Simulation summary

compound & symmetry & system & method & remark & result \\
\hline
(010)-oriented Cd5SSeTe3 surface & Cm & thickness t = 6.7 Å & TM & - & conduction band minimum below the vacuum level 3.81 eV \\
(11-20)-oriented ordered Hf0.5Zr0.5B2 surface & P6/mmm & thickness t = 9.4 Å & r²SCAN & - & near-Fermi-level density of states (DOS, window half-width ≈ 0.2 eV) 0.414 states/eV per atom \\
K2YScTe4 & P2/m & P_Te (next to 3 K, 1 Sc and 2 Y), sublattice concentration 1/16 & SCAN+rVV10 & doubtful: it includes the strain energy of another functional's geometry & ΔE_sub 1.73 eV \\
(010)-oriented K2PbSSe surface & P21/m & thickness t = 8.6 Å & r²SCAN & - & ionization energy 3.76 eV \\
(10-10)-oriented Sc2RhGa3 surface & P63/mmc & thickness t = 9.1 Å & HSE12s & doubtful: it includes the strain energy of another functional's geometry & γ_surf 1.35 J m⁻² \\
Li4Sr3Si2N6 & C2/m & P_N (7-fold site), sublattice concentration 1/18 & LDA & - & calculated largest spacing between adjacent energy levels near the Fermi level 1.927 eV; calculated HOMO-LUMO gap 1.927 eV \\
Sc4Ni2GaGe4 & C2/m & (110) surface, 3.8 Å film & GGA-PBEsol & - & near-Fermi-level density of states (DOS, window half-width ≈ 0.2 eV) 0.851 states/eV per atom \\
Zr3TaS8 & R-3m & sheet, 2 layers & r2SCAN+D3(BJ) & - & avg. NN distance rNN 2.505 Å; thickness between the outermost atoms 8.935 Å; mean interlayer d-spacing 5.960 Å \\
Sn2Ge6Se6TeS & Imm2 & - & B3LYP & doubtful: it includes the strain energy of another functional's geometry & E_mix (ref. SnGe3Se3Te and SnGe3Se3S, both Amm2) 2.512 meV/atom \\
Ca2TiNi3As4 & C222 & - & HSE & - & near-Fermi-level density of states (DOS, window half-width ≈ 0.4 eV) 0.335 states/eV per atom \\
Ti2Nb3Ge3 & P63/mcm & - & r2SCAN+SOC & - & near-Fermi-level density of states (DOS, window half-width ≈ 0.4 eV) 0.830 states/eV per atom \\
In3Al2N3As2 & Cm & - & HSE & - & near-Fermi-level density of states (DOS, window half-width ≈ 0.4 eV) 0.034 states/eV per atom \\
Zr5Mo & P4/mmm & - & r²SCAN & - & E_form 0.05 eV atom⁻¹ \\
Ga6P5As & P31m & Si_P (site 2 of 2), sublattice concentration 1/15 & PBEsol+D3 & doubtful: it includes the strain energy of another functional's geometry & ΔE_sub 1.67 eV \\
(10-11)-oriented Ca4Au2Ge surface & R-3m & thickness t = 4.3 Å & HSE & - & near-Fermi-level density of states (DOS, window half-width ≈ 0.2 eV) 0.813 states/eV per atom \\
ordered Hf0.75Ti0.25Se2 & - & neutral Va_Se (site 4 of 4) in a sheet, relative to the pure elements, supercell of 36 atoms & GGA-PBEsol & - & E_f 2.55 eV \\
CaYPd4Al2 & P-6m2 & La_Y, sublattice concentration 1/4 & AM05 & - & near-Fermi-level density of states (DOS, window half-width ≈ 0.4 eV) 0.512 states/eV per atom \\
V15Ru & Pm-3m & neutral Va_V (site 4 of 4), 32-atom host supercell & HISS & - & near-Fermi-level density of states (DOS, window half-width ≈ 0.4 eV) 0.967 states/eV per atom \\
Sr2GeAs2 & P21/c & - & mBEEF & doubtful: it includes the strain energy of another functional's geometry & E_form -0.97 eV atom⁻¹ \\
BaNbNiAs2 & I-4m2 & - & HSE & - & near-Fermi-level density of states (DOS, window half-width ≈ 0.4 eV) 0.513 states/eV per atom \\
Rb2YScS4 & - & (11-20)-oriented slab, roughly 8 Å in thickness, outermost Rb sites occupied by Na & HSE & - & calculated Eg (direct) 3.457 eV \\
D019 Mn3Ge & - & Be_Ge, sublattice concentration 1/6 & r2SCAN+rVV10 & - & ΔE_sub 0.81 eV \\
ordered AlAs0.2Sb0.8 & I-4 & neutral Al_Sb, relative to the pure elements, supercell of 40 atoms & LDA & doubtful: it includes the strain energy of another functional's geometry & E_f 2.54 eV \\
Hf2NbAl & P4/mmm & neutral Va_Nb, 32-atom host supercell & r²SCAN & - & average outward breathing displacement of the defect's nearest neighbours -0.007 Å; max. displacement of host atoms 0.090 Å \\
(11-20)-oriented UBi2O6 surface & P-3m1 & thickness t = 7.8 Å & r²SCAN & - & γ_surf 0.55 J m⁻² \\
Mg2Ir5ZnB2 & P4/mbm & Pd_Ir (14-fold site), sublattice concentration 1/20 & r²SCAN & - & near-Fermi-level density of states (DOS, window half-width ≈ 0.4 eV) 0.315 states/eV per atom \\
In3AlAs2Sb2 & Fmm2 & neutral In vacancy (site 2 of 2), 32-atom cell, from the pure elements & r²SCAN & - & E_f 3.01 eV \\
(100)-oriented ordered InP0.6Sb0.4 surface & C2 & thickness t = 19.4 Å & PET-OMAD-S (machine-learned potential) & - & γ_surf 0.71 J m⁻² \\
(110)-oriented Mg2V2O7 surface & C2/m & thickness t = 10.1 Å & r²SCAN & - & calculated band-gap energy 3.23 eV \\
Cd2Zn3S3Se2 & Cm & neutral Cd-on-Zn antisite (site 1 of 3), 30-atom cell & HSE & - & average outward breathing displacement of the defect's nearest neighbours 0.143 Å; max. displacement of host atoms 0.145 Å \\
Ca2MgS3 & P-3m1 & Li_Mg, sublattice concentration 1/4 & HSE & - & calculated largest spacing between adjacent energy levels near the Fermi level 3.531 eV; calculated HOMO-LUMO gap 0.000 eV \\
Au5CuBi & P4/mmm & Ag substituting for Bi, 1 in 4 & r2SCAN+SOC & doubtful & ΔE_sub -0.10 eV \\